Calculated properties

film of Lu(0001) on Mo3Si(111)
functional: r2SCAN+rVV10
interfacial work of separation: 4.12 J/m²
closest atomic contact across the interface: 2.70 Å
work function difference (Lu minus Mo3Si): -0.731 eV